## Br/Si(001)-(2×1), Br-covered everywhere but the reaction site, reaction Si2H6(g) → Si2H5* + H* (dissociative adsorption) at the two atoms of one dimer (bare Si and bare Si), periodic surface cell, 2.36 nm²
HSE06-D3(BJ)//r2SCAN+rVV10 with a CCSD(T) cluster correction results
remark: r2SCAN+rVV10 missed its lab check on barriers
surface reaction barrier from the adsorbed reactant, E_act: 0.28 eV
transition state energy with respect to the isolated reactants: -0.36 eV
reverse barrier height Eb,rev: 2.12 eV
max(Ej − Ei) over all states i and later states j of the reaction path: 0.28 eV